Computed values

Formula; Symmetry; System; Theory; Remark; Result; expt.
triclinic ordered FeCoSi₀.₂₅Ge₀.₇₅; P-1, #2; -; HSE12s; -; highest spin moment of any atom 3.249 Bohr magnetons; -
rhombohedral Zn₆MgTe₇; R3m, #160; -; r2SCAN; -; "unit-cell parameter a 4.352 Å; length of lattice vector c 74.89 Å; mass per unit volume 5.311 g/cm^3; mean nearest-neighbour (NN) spacing 2.654 Å; minimum first-shell coordination distance d_min of Mg 2.730 Å; distance from Mg to its farthest first-shell neighbor 2.797 Å"; -
rhombohedral CuLuO₂; R-3m, #166; uniaxial strain ε = -2.4% along [1-100]; AM05; -; theoretical lowest direct band-gap energy E_dir 2.766 eV; -
tetragonal Al₃Fe₂; I4/mmm, #139; -; PBEsol; -; V/N 12 A^3/atom; -
rhombohedral ZrScP₂; R-3m, #166; -; HSE06; -; theoretical bandgap energy 0.0 eV; -
orthorhombic La₂O₃ (lanthana); Pnma, #62; biaxially strained by -0.5% in the (100) plane; HSE06; -; theoretical lowest direct band-gap energy E_dir 4.090 eV; La2O3 (C-form, Ia-3): optical gap = 5.6 eV (film, onset of strong absorption, UV absorption edge)
rhombohedral Be₂SrNa₂F₈; R-3m, #166; [11-20]–[1-100] shear strain: +1.2%; HSE06; -; "theoretical lowest direct band-gap energy E_dir 9.532 eV; ΔE vs. the undeformed cell -4.180 meV/atom; τ_shear 0.174 GPa"; -
cubic Cr₇Ge; Pm-3, #200; -; r2SCAN; -; "ν_H 0.303; speed of sound (longitudinal, polycrystalline) 7.294 km/s; transverse wave speed c_T in a polycrystalline solid 3.876 km/s; Debye temperature from elastic constants 568.8 K"; -
monoclinic SnCdCu₂S₃Se; Cm, #8; 67% unlike-species pairs, Cm ordering; PBEsol; doubtful: the gap is so narrow that the bands may be crossed or inverted; theoretical bandgap energy 0.0 eV; -
hexagonal Mg₃N₂ (magnesium nitride); P6₃/mmc, #194; -; r2SCAN; -; V/N 12 A^3/atom; -
NbFePd4; Cmmm; -; MACE-MPA-0 (machine-learned potential); -; E_form -0.3 eV atom⁻¹; -
monoclinic W₃Se₄Te₂; Cm, #8; under 4.5 GPa pressure; rev-vdW-DF2; -; average DOS within approximately ±0.2 eV of the Fermi level 0.439 states/eV per atom; -